Calculated properties

Si3N4 (amorphous, surface NH2: 4.3 nm⁻², surface NH: 4.3 nm⁻²), etch step (*N)2SiF2 + HF(g) → (*N)SiF3 + *NH (HF breaking the Si-N back bond; once the site has reacted with 1 HF), attack on the 1.72 Å bond of the Si with pre-reaction bonds to F (1.59, 1.60 Å) and N (1.72, 1.73 Å), in a cell of 1.16 nm² by rev-vdW-DF2//r²SCAN+rVV10 (remark: r2SCAN+rVV10 missed its lab check on barriers; its edge-sharing tetrahedra may be unusually reactive; one patch of a glass that a learned potential made; one site of one small amorphous model; the surface is metastable, as it has a lower form) => E_a (from the adsorbed state) 1.32 eV, relative TS energy (separated reactants = 0) 0.56 eV, reverse barrier height 1.47 eV
AlN(0001), with OH on three in four of the top Al atoms and H2O on the rest, surface Al atom (bonded to 3 N, and to O of the adsorbate; 1.8 Å below the adsorbate-free surface's top heavy atom) beside reacted acetic acid (split into C2H3O2 (on Al) and H (on O)), coverage 1.00 per nm² by r²SCAN+rVV10 (remark: the slab has an unscreened polarization field; the surface is metastable, as it has a lower form; other products may be lower) => length of the shortest aluminum–nitrogen bond 1.88 Å, longest Al–N bond length 1.89 Å, Al–O(ads) bond length 1.77 Å
elemental rhodium (Rh) [Fm-3m], random substitution of rhodium by ruthenium, 25.0 defects per 100 lattice sites by LDA on PBEsol geometries => N(E_F) 1.1 states/(eV atom)
RP-structured Ba4Ti3O10, (001) film, -2% biaxial strain, Fmm2 by DD-PBE0 on r²SCAN+rVV10 geometries (remark: not checked against measurements) => calculated band gap E_g 3.33 eV
initially clean Ru(0001) with 4.0 F atoms added per nm², recoil ejection of F from the surface, PKA: F with 3 F–Ru bonds to the surface, depth from topmost atom: 0.01 Å, direction: outward normal, cell: 0.76 nm², temperature: 0 K by r²SCAN molecular dynamics (remark: not checked against measurements; the fragment may still share charge with the slab where its flight was stopped) => estimated outward kinetic energy of the ejected F atom after a recoil of 4.32 eV 0.12 eV
(110) surface of germanium with every outermost atom terminated by a single hydrogen atom, etch step (*Ge)(*GeH)2Ge• + XeF2(g) → (*Ge)(*GeH)2GeF + XeF(g) (the dangling bond taking F from XeF2), 1.36 nm² surface cell by r²SCAN+rVV10 (remark: not checked against measurements) => reactant adsorption energy (negative if bound) -0.31 eV
amorphous oxide with a metal composition of In:Ga:Zn = 1:3:6, Zn atom (bonded to 4 O; 3.82 Å from the defect) at interstitial H (charge +1; as a hydroxyl; nearest metals Ga at 2.2 Å, Zn at 2.3 Å, Zn at 2.3 Å, Zn at 2.7 Å and Zn at 2.8 Å) by HSE06 on r²SCAN geometries (remark: such values missed their lab check; a learned potential made the glass; includes a lasting rearrangement of the glass) => C_Q (e²qQ/h) of ⁶⁷Zn -21.9 MHz
hydrogen-covered silicon (001)-2×1 surface with its in-plane lattice parameter changed by +3.0%, neutral Bi atom on Si's site, 2.51 nm² surface cell by HSE06-D3(BJ)//r²SCAN+rVV10 (remark: r2SCAN+rVV10 missed its lab check; its electronic state is in doubt) => E(top layer) − E(layer 9) 0.40 eV, segregation energy from layer 9 to layer 2, negative if favorable -0.13 eV, segregation energy to the 3rd atomic layer from the 9th, between the dimer rows (negative = energetically favored) -0.21 eV, ΔE_seg (L9 → L3, sub-dimer-row site), <0 favourable 0.16 eV, ΔE_seg (L9 → L4, trough site between dimer rows), <0 favourable -0.12 eV, energy change on moving the atom from the ninth to the fourth layer, beneath a dimer row 0.19 eV